Calculated properties

r²SCAN predicts that polar o-Hf0.5Zr0.5O2 co-doped on the cation sublattice with Sc (9.38%) and V (9.38%) (0 GPa, Hf13Zr13Sc3V3O64 quasirandom supercell, single configuration, single domain, 1-axis on the long axis, 3-axis on the polarization vector as defined from cubic fluorite) (remark: not checked against measurements) has an e31 of -1.40 C/m2, an e32 of -0.89 C/m2, an e15 of -0.47 C/m2 and an e24 of 0.39 C/m2.